First-principles data

The Ga_Hg defect in HgGeTe (P3m1) (16.7% Ga doping) was studied in HSEsol, where its density of states within about 0.4 eV of the Fermi energy equals 0.277 states/eV per atom.
Within HISS, Fe5CoGe6 (P2/m) is found to have a density of states within about 0.4 eV of the Fermi energy of 0.242 states/eV per atom, a spin polarization P close to the Fermi level of 1.05 % and a largest atomic spin magnetic moment of 2.851 μ_B.
Within TM, the Pd_Ni defect (5-fold site) in TiNi2Si3 (I4/mmm) (sublattice concentration 1/16) is found to have a density of states within about 0.4 eV of the Fermi energy of 0.454 states/eV per atom.
TaW (R3) was studied in vdW-DF-cx, where its density of states within about 0.4 eV of the Fermi energy equals 0.912 states/eV per atom.
La2FeGe4 (Amm2) was studied in DFT (LDA), where its density of states within about 0.4 eV of the Fermi energy equals 0.653 states/eV per atom, its spin polarization P close to the Fermi level equals -22.89 % and its largest atomic spin magnetic moment equals 1.548 μ_B.
Within DFT (PBEsol), Mg6AlO8 (Fm-3m) is found to have a density of states within about 0.4 eV of the Fermi energy of 0.576 states/eV per atom.
The Ga_Si defect in NbSiSe (P4/nmm) (sublattice concentration 1/8) was studied in HISS, where its density of states within about 0.4 eV of the Fermi energy equals 0.297 states/eV per atom.
Within DFT (PBEsol), the Cu_Ir defect in L12 VIr3 (sublattice concentration 1/24) is found to have a density of states within about 0.4 eV of the Fermi energy of 0.722 states/eV per atom.